Calculated properties

## Ge2STe (Cm), +2.4% uniaxial strain along [100], other dimensions held
DFT (PBEsol) results
electron effective mass: 0.14 m0

## monoclinic Ge3Si3N8 (Pm)
DFT (PBEsol) results
electron effective mass: 0.36 m0

## rhombohedral SiGe5N8 (R-3m)
DFT (PBEsol) results
electron effective mass: 0.40 m0

## rhombohedral GaInAl2O6 (R3)
DFT (PBE) results
electron effective mass: 0.30 m0

## rhombohedral AlBiO3 (R32)
DFT (PBE) results
electron effective mass: 0.58 m0

## trigonal Cd2BaP2 (P-3m1), +0.5% biaxial strain in the (11-20) plane
DFT (PBE) results
remark: doubtful
electron effective mass: 0.09 m0

## SnGeTi2O8 (Pmmm)
DFT (PBE) results
electron effective mass: 0.48 m0

## rhombohedral NbTaAgLiO6 (R3), -1% uniaxial strain along [1-100]
DFT (PBEsol) results
electron effective mass: 1.15 m0